First-principles data

clean W(110), reaction BuCN → C5H8N* + H* (by C-H scission; BuCN = pentanenitrile), 1.13 nm² surface unit cell, gas-phase pressure of 10 Pa by transition-state theory on optB88-vdW//r²SCAN+rVV10 (remark: r2SCAN+rVV10 missed its lab check on sticking probabilities; assumes that the H is carried off) -> common logarithm of the net per-site reaction rate in s⁻¹ at 150 °C, competition from other reactions ignored 3.7, common logarithm of the net per-site reaction rate in s⁻¹ at 250 °C, competition from other reactions ignored 4.4, common logarithm of the net per-site reaction rate in s⁻¹ at 350 °C, competition from other reactions ignored 4.4, common logarithm of the net per-site reaction rate in s⁻¹ at 450 °C, competition from other reactions ignored 4.3
amorphous Si<sub>3</sub>N<sub>4</sub> surface with 4.3 NH<sub>2</sub> nm⁻² and 4.3 NH nm⁻², reaction N-H* + HfCp(NMe2)3 → N-Hf(C5H5)(NMe2)2* + HNMe2 (HfCp(NMe2)3 = (cyclopentadienyl)tris(dimethylamido)hafnium) at a full inhibitor layer of acetic acid (bound by AcOH + NH2* → C2H3O2* + NH3; 4.3 per nm²), less one molecule per cell,, 1.16 nm² surface unit cell, gas-phase pressure of 10 Pa by transition-state theory on rev-vdW-DF2//r²SCAN+rVV10 (remark: not checked against measurements; its edge-sharing tetrahedra may be unusually reactive; one patch of a glass that a learned potential made; the slab has a lower form; with estimated vibrations) -> common logarithm of the net per-site reaction rate in s⁻¹ at 150 °C, competition from other reactions ignored -13.9, common logarithm of the net per-site reaction rate in s⁻¹ at 250 °C, competition from other reactions ignored -12.2, common logarithm of the net per-site reaction rate in s⁻¹ at 350 °C, competition from other reactions ignored -11.0
amorphous SiO<sub>2</sub> with 4.1 OH per 100 Å² of surface, reaction O-H* + Ru(dmpd)2 → O-Ru(dmpd)* + Hdmpd (Ru(dmpd)2 = bis(2,4-dimethylpentadienyl)ruthenium) at a full inhibitor layer of bis(dimethylamino)dimethylsilane (bound by SiMe2(NMe2)2 + H* → SiC4H12N* + C2H7N; 2.1 per nm²), less one molecule per cell,, 1.45 nm² surface unit cell, gas-phase pressure of 10 Pa by transition-state theory on HSE06-D3(BJ)//r²SCAN+rVV10 (remark: not checked against measurements; one patch of a glass that a learned potential made; the reference layer relaxed to a lower form; the slab has a lower form; with estimated vibrations) -> common logarithm of the net per-site reaction rate in s⁻¹ at 150 °C, competition from other reactions ignored -8.3, common logarithm of the net per-site reaction rate in s⁻¹ at 250 °C, competition from other reactions ignored -7.0, common logarithm of the net per-site reaction rate in s⁻¹ at 350 °C, competition from other reactions ignored -6.1
clean Ru(0001), reaction Ru(tmm)(CO)3 → Ru(tmm)(CO)3* (between the inhibitors; Ru(tmm)(CO)3 = tricarbonyl(trimethylenemethane)ruthenium) at a full inhibitor layer of 1,2,4-triazole (bound by triazole → C2H3N3*; 3.8 per nm²), less one molecule per cell,, 1.57 nm² surface unit cell, gas-phase pressure of 10 Pa by transition-state theory on r²SCAN+rVV10 (remark: not checked against measurements; from a constrained structure, not a true saddle; the inhibitors move aside, over an unknown barrier; the top may be a constrained point on the way into the layer; with estimated vibrations) -> common logarithm of the net per-site reaction rate in s⁻¹ at 150 °C, competition from other reactions ignored 4.2, common logarithm of the net per-site reaction rate in s⁻¹ at 250 °C, competition from other reactions ignored 4.2, common logarithm of the net per-site reaction rate in s⁻¹ at 350 °C, competition from other reactions ignored 4.1